At the r2SCAN level, As(O) (site 3 of 3) in WAlO4 in No. 12 (1 in 24) shows a calculated gap between filled and empty levels of 0.304 eV.